| Compound | Symmetry | Case | Method | Remark | Energy of substitution [eV] |
|---|---|---|---|---|---|
| Cu2ZnGeTe4 | I-42m, tetragonal | P_Ge, sublattice concentration 1/4 | DFT-PBEsol | doubtful | 1.0 |
| Al2MoO6 | P42/mnm, tetragonal | Ta_Mo, sublattice concentration 1/4 | WC | doubtful: it includes the strain energy of another functional's geometry | -1.7 |
| NbVO5 | Pnma | Bi substituting for Nb, 1 in 4 | DFT-r2SCAN | - | 7.8 |
| digallium pentatelluride | I4/m, tetragonal | Al_Ga, sublattice concentration 1/16 | r2SCAN+rVV10 | - | -0.3 |
| MnCoPd3Ni3 | P4mm, tetragonal | Ti_Mn, sublattice concentration 1/4 | SevenNet-0 (machine-learned potential) | - | -2.3 |
| Ti2PtCuAl2 | P-6m2, hexagonal | Hf_Ti, sublattice concentration 1/16 | MS-PBEl | doubtful: it includes the strain energy of another functional's geometry | 0.0 |
| ilmenite-type zinc metagermanate | R-3, rhombohedral | Te_Ge, sublattice concentration 1/8 | DFT-r2SCAN | - | 4.3 |
| ferroelectric LN | - | Au_Li, sublattice concentration 1/8 | r2SCAN+D3(BJ) | doubtful: it includes the strain energy of another functional's geometry | 5.9 |
| Sr2Au3Zn4Al | C222, orthorhombic | Ga_Au (5-fold site), sublattice concentration 1/9 | DFT-r2SCAN | doubtful: the cells may differ in a second way, such as a distortion that only some of them made, so their differences needn't come from the stated change | 0.5 |
| Ca2Zn3In | Cm | Ga substituting for In, 1 in 4 | DFT-PBEsol | - | -0.1 |
| kesterite Cu2ZnSnSe4 | I-4 | Si substituting for Cu (site 1 of 2), 1 in 8 | DFT-PBEsol | - | 1.9 |
| MgPb2Se3 | P-3m1, trigonal | Br_Se (site 3 of 4), sublattice concentration 1/18 | DFT-HSE06 | doubtful: it includes the strain energy of another functional's geometry | 0.3 |
| La4GeAs2 | I-42d, tetragonal | Al_As, sublattice concentration 1/8 | SevenNet-l3i5 (machine-learned potential) | - | 2.7 |
| In6N3PAs2 | P3m1 | Mg substituting for In (site 1 of 6), 1 in 18 | DFT (LDA) | doubtful: it includes the strain energy of another functional's geometry | -0.5 |
| ZrTi3Ge3Si5 | P2 | As substituting for Ge (next to 2 Ge, 3 Si, 3 Ti and 2 Zr), 1 in 9 | DFT-HSE06 | - | -0.6 |
| K2CaCdSb2 | P-4m2, tetragonal | Zn_Cd, sublattice concentration 1/4 | PET-OMat-S (machine-learned potential) | - | 0.3 |
| Ta2VN3 | P-6m2, hexagonal | C_N (next to 6 Ta), sublattice concentration 1/12 | DFT-PBEsol | - | 2.1 |
| Ba4Sn3O10 | I4/mmm, tetragonal | Pb_Sn (site 2 of 2), sublattice concentration 1/6 | DFT-PBEsol | - | 2.8 |
| Mg2Ge2PAs3 | C2, monoclinic | In_Ge, sublattice concentration 1/8 | DFT (LDA) | doubtful: it includes the strain energy of another functional's geometry | 0.5 |
| Fe2NiB2 | P4/mbm | Al substituting for Fe, 1 in 16 | PET-OMat-S (machine-learned potential) | - | 0.2 |
| B4 zinc(II) oxide | - | Te_Zn, sublattice concentration 1/18 | DFT-PBEsol | - | 4.1 |
| MnZn2O3 | Cc, monoclinic | Se_O (site 1 of 3), sublattice concentration 1/18 | DFT-r2SCAN | - | 2.6 |
| InAl4P3Sb2 | Cm, monoclinic | C_P (site 3 of 3), sublattice concentration 1/9 | DFT-HSE06 | doubtful: it includes the strain energy of another functional's geometry | 2.5 |
| scheelite hafnium germanate | - | H_O, sublattice concentration 1/16 | r2SCAN+D3(BJ)-ATM | doubtful: it includes the strain energy of another functional's geometry | 5.5 |